DFT-r2SCAN run on a-InGaZnO4 (cooling rate 3 K/ps), O atom (bonded to 1 In, 2 Ga and 1 Zn; to 1 In, 1 Ga and 1 Zn without the defect; 2.77 Å from the defect) at interstitial H (charge -1; as a hydroxyl; nearest metals Zn at 2.5 Å, Zn at 2.6 Å, Ga at 2.7 Å, Zn at 2.8 Å and Ga at 3.2 Å) (remark: such values missed their lab check; a learned potential made the glass; metals trap two of the electrons, and in HSE06 such forms are almost never as stable as charge +1; includes a lasting rearrangement of the glass) finished: C_Q(¹⁷O) = -2.38 MHz, electric field gradient asymmetry parameter = 0.64
DFT-r2SCAN run on alpha-quartz SiO2, interstitial Au atom (Au(i)), energetically preferred configuration in each charge state (remark: a doubtful state; not checked against measurements) finished: relaxation volume (charge state -1, electron reservoir at the VBM) = 46.3 Å³, Ω_rel for q = -1 with EF at the conduction-band minimum = 31.3 Å³, rate of change of the formation energy with equibiaxial tensile strain in (001), charge -1, Fermi level at the top of the valence band = -268 meV/%, strain sensitivity of the defect formation energy under [100] uniaxial tensile stress, signed minimum over orientations (q = -1, Fermi level at VBM) = -127 meV/%, upper limit over orientations of the formation energy vs. tensile strain slope, uniaxial stress along [100], charge -1, Fermi energy at the valence band edge = -95 meV/%